Calculated properties

rhombohedral TcV4O8 (space group R3m, #160) | r2SCAN meta-GGA | bulk modulus 154 GPa
orthorhombic GeTeSe (space group Pbcn, #60) | r²SCAN+rVV10 | magnetic moment 0.00 μB/atom
(001)-oriented tetragonal Sn4Pd5Co2Sc4 surface (space group P-42m, #111) | r2SCAN meta-GGA | work function 3.92 eV
tetragonal Ni2Ba2O5 (space group I4_1/amd, #141) | r2SCAN meta-GGA (remark: not an altermagnet) | spin polarisation of a current along its best direction 0.00 % | largest altermagnetic splitting 0.00 eV | mean altermagnetic splitting 0.000 eV
monoclinic ZrPt2Se4 (space group C2/m, #12) | r²SCAN+rVV10 | volume 21.8 Å³/atom
orthorhombic MnW2B4 (space group Immm, #71) | DFT (PBEsol) | bulk modulus 319 GPa
orthorhombic Al2BiO5 (space group Pnma, #62) | r²SCAN+rVV10 | magnetic moment 0.00 μB/atom
tetragonal RuCo8BaSi4 (space group I4/mcm, #140), double counting: fixed, bands: pbesol, kelvin: 600 | PBEsol+DMFT at 600 K with a fixed double counting | magnetic ions' share of the states at the poorer edge of the gap by DMFT, taken as 0 if there is no gap or a wide band sets it 0.00 %
tetragonal Ti2Si5 (space group P-4m2, #115) | PET-MAD, harmonic, on a structure that the potential relaxed and DFT didn't | lowest optical phonon at Γ (negative if imaginary) by a learned potential 14 cm⁻¹ | highest phonon at Γ without the LO shift by a learned potential 563 cm⁻¹ | lowest phonon among the waves that double the cell (negative if imaginary) by a learned potential 6 cm⁻¹ | most imaginary phonon (negative, or 0 if there is none) by a learned potential 0 cm⁻¹ | top of the phonon spectrum by a learned potential 563 cm⁻¹ | mean phonon frequency by a learned potential 290 cm⁻¹
O'3-NaNiO2 (space group C2/m) | r2SCAN meta-GGA (remark: the magnetic order is undecided) | magnetic moment 0.25 μB/atom
orthorhombic Zn4BaO5 (space group Pmn2_1, #31) | r2SCAN meta-GGA | density 6.04 g/cm³ | energy above competing phases 29 meV/atom | cohesive energy 4.07 eV/atom
rhombohedral ordered BaSr0.5Ca0.5VWO6 (space group R-3, #148) | HSE06 hybrid DFT | calculated band gap 1.29 eV
(21-1)-oriented monoclinic MoMn2F7 surface (space group P2_1, #4) | r²SCAN+U (remark: may be polar) | surface energy 0.58 J/m2
SrAcFeTaO6 (space group P21) | r²SCAN+U | formation energy -3.17 eV/atom
Cu2MgIn2S5 (space group Cm) | HSE06 hybrid DFT | magnetic moment 0.00 μB/atom
monoclinic SnPtO (space group P2_1, #4) | r²SCAN+rVV10 | volume 15.1 Å³/atom
triclinic MoBa3S6 (space group P-1, #2) | r2SCAN meta-GGA | formation energy -1.56 eV/atom
monoclinic NbCu5O4 (space group P2/c, #13) | r2SCAN meta-GGA (remark: the magnetic order is undecided) | largest atomic moment 0.33 μB | magnetisation 0.00 T | size of the spin polarisation at Fermi level 0.00 % | lead of parallel spins over the best other order -2 meV per magnetic atom
monoclinic Au3PdTi (space group Cm, #8) | r2SCAN meta-GGA | magnetic moment 0.00 μB/atom
cubic Ti2InSe4 (space group Fd-3m, #227) | r2SCAN meta-GGA | volume 24.1 Å³/atom
(102)-oriented tetragonal ordered Hg0.5Cd0.5Se surface (space group I-42d, #122) | r²SCAN+rVV10 | surface energy 0.39 J/m2
orthorhombic NiMnY2 (space group Pmc2_1, #26) | r2SCAN meta-GGA | volume 22.2 Å³/atom
orthorhombic NiGe3 (space group Cmce, #64) | r2SCAN meta-GGA | volume 15.6 Å³/atom
trigonal ordered Ba0.4Sr0.6O (space group P-3m1, #164) | r2SCAN meta-GGA | volume 18.8 Å³/atom
monoclinic Fe2PbO4 (space group P2_1, #4) | HSE06 hybrid DFT | magnetic moment 0.00 μB/atom
orthorhombic Li6SbN (space group Cmme, #67) | HSE06 hybrid DFT | calculated least direct gap 0.46 eV | calculated band gap with spin-orbit coupling 0.42 eV
orthorhombic Fe5N (space group Pmma, #51) | r2SCAN meta-GGA | magnetic moment 2.24 μB/atom
(0001)-oriented trigonal IrSc2O6 surface (space group P321, #150) | r2SCAN meta-GGA (remark: may be polar) | surface energy 1.35 J/m2
Cr3Fe3Si2P (space group P-62m) | r2SCAN meta-GGA | bulk modulus 157 GPa
orthorhombic GeReO4 (space group Cmmm, #65) | r2SCAN meta-GGA | bulk modulus 255 GPa
tetragonal Sn2Fe4TaHf (space group P4/mmm, #123) | r2SCAN meta-GGA | formation energy -0.06 eV/atom
La2ScAlO6 (space group P21/c) | r2SCAN meta-GGA | volume 12.1 Å³/atom